Calculated properties

crystal, symmetry, theory, intensity reflection coefficient at 450 nm [%], intensity reflection coefficient at 550 nm [%], intensity reflection coefficient at 633 nm [%], intensity reflection coefficient at 650 nm [%]
Sr2CuAu4Ga3, P-4m2, DFT-r2SCAN, 63, 68, 69, 69